Crystal  Symmetry  System  Theory  Remark  Result
tetragonal Co1 Ge2 Ir1  P4/mmm, tetragonal  (110) slab, slab thickness = 4.1 Å  PBEsol  -  density of electronic states g(E) within roughly 0.2 eV on either side of the Fermi level 0.950 states/eV per atom; spin polarisation of the electronic states near the Fermi level -42.08 %; maximum atom-resolved spin moment 0.993 μB
RuCuAl4  P4/mmm  (101) surface, 13.4 Å film  LDA  doubtful: the k-mesh, or the interpolation on it, may be too coarse  density of electronic states g(E) within roughly 0.2 eV on either side of the Fermi level 0.494 states/eV per atom
Heusler ScPd₂Sn  Fm-3m, cubic  (110) slab, slab thickness = 11.5 Å  HSE06  -  density of electronic states g(E) within roughly 0.2 eV on either side of the Fermi level 0.349 states/eV per atom
V5Cu  Cmmm  -  LDA  -  density of electronic states g(E) within roughly 0.2 eV on either side of the Fermi level 1.217 states/eV per atom
tetragonal C5 Hf4 Zr1  I4/m, tetragonal  (001) slab, slab thickness = 9.2 Å  HISS  -  density of electronic states g(E) within roughly 0.2 eV on either side of the Fermi level 0.068 states/eV per atom
Al8 Ir2 Rh1  -  (001)-oriented slab, around 11 Å in thickness, indices relative to the ordered structure's axes, outermost Al exchanged for Pt  SG4  -  density of electronic states g(E) within roughly 0.2 eV on either side of the Fermi level 0.529 states/eV per atom
rhombohedral Bi1 In1 O2  R-3m, rhombohedral  -  LDA  -  density of electronic states g(E) within roughly 0.2 eV on either side of the Fermi level 0.153 states/eV per atom; mean Fermi speed 12.13 10⁵ m/s
tetragonal Ag2 Hf1 Ti1  P4mm, tetragonal  (110) slab, slab thickness = 9.4 Å  mTASK  -  density of electronic states g(E) within roughly 0.2 eV on either side of the Fermi level 0.663 states/eV per atom
tetragonal Co1 Si1 Sr1  P4/nmm, tetragonal  (100) slab, slab thickness = 3.9 Å  r2SCAN+rVV10  -  density of electronic states g(E) within roughly 0.2 eV on either side of the Fermi level 0.708 states/eV per atom
orthorhombic Si1 V5  Cmmm, orthorhombic  -  optB88-vdW  -  density of electronic states g(E) within roughly 0.2 eV on either side of the Fermi level 0.983 states/eV per atom
monoclinic Fe4 Ga1 Zn1  C2/m, monoclinic  (110) slab, slab thickness = 14.0 Å  r2SCAN  -  density of electronic states g(E) within roughly 0.2 eV on either side of the Fermi level 0.406 states/eV per atom
orthorhombic CaNbO₃  -  (001) slab, slab thickness = 8.2 Å  PBEsol  -  density of electronic states g(E) within roughly 0.2 eV on either side of the Fermi level 0.345 states/eV per atom